DFT results

| crystal | space group | system | method | result | experiment |
|---|---|---|---|---|---|
| InAlN2 | P3m1 | -3.6% biaxial strain in the (10-10) plane | PBEsol on HSE06 bands with spin–orbit coupling | electron mobility (directional average, 300 K) 693.4 cm²/Vs; average electron mobility μ_e parallel to the strain plane at 300 K 660.2 cm²/Vs; electron drift mobility at 300 K, perpendicular to the strain plane 759.8 cm²/Vs; hole mobility at 300 K averaged over x, y and z 57.09 cm²/Vs; μ_p (∥ strained plane, avg., 300 K) 70.20 cm²/Vs; out-of-plane hole mobility at 300 K (normal to the strain plane) 30.88 cm²/Vs | - |
| ZnTe | - | under an applied pressure of 1.5 GPa | PBEsol on HSE06 bands with spin–orbit coupling | electron mobility (directional average, 300 K) 1506 cm²/Vs; hole mobility at 300 K averaged over x, y and z 192.5 cm²/Vs | ZnTe (F-43m) at ambient pressure: hole mobility 100 cm²/(V s) (298 K); ZnTe (zincblende, F-43m) at ambient pressure: electron mobility 340 cm²/(V s) (300 K, intrinsic) |
| cubic BN | - | - | PBEsol on HSE06 bands with spin–orbit coupling | electron mobility (directional average, 300 K) 1146 cm²/Vs; μ_e along the stress axis at 300 K 1146 cm²/Vs; average μ_e perpendicular to the stress direction at T = 300 K 1146 cm²/Vs; hole mobility at 300 K averaged over x, y and z 345.6 cm²/Vs; μ_h along the stress axis at 300 K 345.6 cm²/Vs; μ_p (⊥ stress, avg., 300 K) 345.6 cm²/Vs | electron mobility 200 cm²/(V s) (zincblende, n-type, highest achieved, donor density 6e16 cm-3), hole mobility 500 cm²/(V s) (cubic, 300 K, p-type, acceptor concentration 5e18 cm-3) |